First-principles data

non-crystalline InGaZnO4, O atom (bonded to 1 In, 1 Ga and 2 Zn; 2.90 Å from the defect) at an O vacancy holding one H (charge +1; as H on metal; the missing O was bonded to 3 In and 1 Zn; nearest metals In at 2.1 Å, In at 2.3 Å, In at 2.4 Å, Zn at 2.4 Å and Zn at 3.0 Å) by LAK on r2SCAN geometries (remark: such values missed their lab check; a learned potential made the glass) -> ¹⁷O quadrupole coupling constant (C_Q) 3.70 MHz
amorphous 2:1:1 indium-gallium-zinc oxide, O atom (bonded to 1 In and 3 Zn; 3.14 Å from the defect) at interstitial H (charge +1; as a hydroxyl; nearest metals In at 2.6 Å, In at 2.8 Å, Ga at 2.8 Å, In at 2.9 Å and Ga at 3.1 Å) by LAK on r2SCAN geometries (remark: such values missed their lab check; a learned potential made the glass) -> ¹⁷O quadrupole coupling constant (C_Q) -3.13 MHz
amorphous In-Ga-Zn oxide (In:Ga:Zn = 1:2:1), O atom (bonded to 3 Ga; 3.51 Å from the defect) at interstitial H (charge -1; as a hydroxyl; nearest metals Ga at 2.4 Å, In at 2.5 Å, Ga at 3.0 Å, In at 3.3 Å and Ga at 3.3 Å) by LAK on r2SCAN geometries (remark: such values missed their lab check; a learned potential made the glass; metals trap two of the electrons, and in HSE06 such forms are almost never as stable as charge +1; includes a lasting rearrangement of the glass) -> ¹⁷O quadrupole coupling constant (C_Q) 4.97 MHz
amorphous 10:1:1 indium-gallium-zinc oxide, O atom (bonded to 2 In and 1 Ga at 1.83 to 2.13 Å) (the higher in coupling of 2 such), defect-free, quenched sample 1 by r2SCAN with semicore states (remark: such values missed their lab check; a learned potential made the glass) -> ¹⁷O quadrupole coupling constant (C_Q) 4.66 MHz
amorphous In-Ga oxide (In:Ga = 3:1), O atom (bonded to 3 In and 1 Ga at 1.86 to 2.26 Å), defect-free, quenched sample 2 by r2SCAN with semicore states (remark: such values missed their lab check; a learned potential made the glass) -> ¹⁷O quadrupole coupling constant (C_Q) -2.29 MHz
amorphous In-Zn-O with In:Zn = 5:1, O atom (bonded to 3 In and 1 Zn; 3.29 Å from the defect) at an O vacancy (charge +2; the missing O was bonded to 4 In; nearest metals In at 2.1 Å, In at 2.2 Å, In at 2.3 Å, In at 2.3 Å and In at 3.4 Å) by HSE06 on r2SCAN geometries (remark: such values missed their lab check; a learned potential made the glass; includes a lasting rearrangement of the glass; the sign means little, as η is near 1) -> ¹⁷O quadrupole coupling constant (C_Q) 1.02 MHz